Calculated properties

TASK predicts that interstitial H near the interface of Al2SiO5 on GaN(0001) (5.1 Å into the GaN from interface 2, the N face, (000-1), of GaN against Al2SiO5, bonded to 1 Ga + 1 N at charge +1, bonded to 3 Ga at charge -1) (remark: one site in one model; one charge is only metastable; the same calculation in HSE06 missed its lab check) has an E(+1/0) − EV, with EV of GaN of 3.30 eV.
rev-vdW-DF2//r2SCAN+rVV10 gives the reaction [S]* + AlMe3 → Me* + [S]AlMe2* (AlMe3 = trimethylaluminium) at a full inhibitor layer of butanethiol (bound by BuSH → C4H9* + S* + ½ H2; 2.7 per nm²) on clean W(110) (1.48 nm² cell) (remark: not checked against measurements) a ΔE‡ relative to the separated reactants of 0.29 eV, a reaction barrier from the adsorbed state of 1.13 eV, a ΔE, separated reactants → adsorbed products of 0.23 eV and a net reaction energy with reactants and products at infinite separation of 3.89 eV.
RPBE//rev-vdW-DF2 gives the reaction IrF6(g) + 3 HCHO(g) → Ir(s) + 3 CO(g) + 6 HF(g) (remark: this method missed its lab check, putting depositions too far uphill) a ΔE_rxn (electronic) of -4.92 eV, a Gibbs reaction energy at 200 °C, all gases at 1 bar each of -8.42 eV, a Gibbs reaction energy at 300 °C, all gases at 1 bar each of -9.12 eV and a Gibbs reaction energy at 400 °C, all gases at 1 bar each of -9.82 eV.
r2SCAN+rVV10 gives the MgO(100)-supported Ru_2 cluster (bare support) (lowest heaped or upright form) a minimum Ru–Ru distance within the cluster of 2.14 Å, a minimum distance to surface O atoms of 2.28 Å, a Bader net charge on the supported cluster (positive = electron-deficient) of -0.24 e, a cluster-projected net spin moment, Hirshfeld scheme of 3.9 Bohr magnetons and a cluster–substrate binding energy excluding the relaxation of the detached cluster (positive = bound) of 1.42 eV.